Calculated properties

Calculations on the (10-14) surface of Ga5Al3SiO14 (R3) with r²SCAN yield an E_surf of 1.52 J/m2.